formula; symmetry; method; result
Ba2RhCuZn6; Fm-3m; DFT (r2SCAN); "mean Bader charge on barium atoms 1.22 e; mean Bader charge on rhodium atoms -1.08 e; mean Bader charge on copper atoms -0.63 e; mean Bader charge on zinc atoms -0.12 e"
MgHgSe2; P-4m2; r²SCAN+rVV10; "mean Bader charge on magnesium atoms 1.65 e; mean Bader charge on mercury atoms 0.44 e; mean Bader charge on selenium atoms -1.04 e"
calcium iron vanadium oxide Ca₃Fe₄V₆O₂₄; P1̄; r²SCAN+U; "mean Bader charge on calcium atoms 1.64 e; mean Bader charge on iron atoms 2.01 e; mean Bader charge on vanadium atoms 2.30 e; mean Bader charge on oxygen atoms -1.11 e"
NaRbB₂Br₈; R3̄; r²SCAN+rVV10; "mean Bader charge on rubidium atoms 0.87 e; mean Bader charge on sodium atoms 0.88 e; mean Bader charge on boron atoms 1.52 e; mean Bader charge on bromine atoms -0.60 e"
Ca3Ag2Zn; P4/mmm; DFT (r2SCAN); "mean Bader charge on calcium atoms 1.32 e; mean Bader charge on silver atoms -1.33 e; mean Bader charge on zinc atoms -1.29 e"
Mn₃FeCo₄ intermetallic; P4/mmm; DFT (r2SCAN); "mean Bader charge on manganese atoms 0.47 e; mean Bader charge on iron atoms 0.27 e; mean Bader charge on cobalt atoms -0.42 e"
potassium iridium hydride K₃Ir₂H₉; P6₃/mmc; DFT (r2SCAN); "mean Bader charge on potassium atoms 0.83 e; mean Bader charge on iridium atoms 0.12 e; mean Bader charge on hydrogen atoms -0.30 e"
K3CeSn2Se6; C2/m; r²SCAN+rVV10; "mean Bader charge on potassium atoms 0.79 e; mean Bader charge on cerium atoms 1.83 e; mean Bader charge on tin atoms 1.07 e; mean Bader charge on selenium atoms -1.06 e"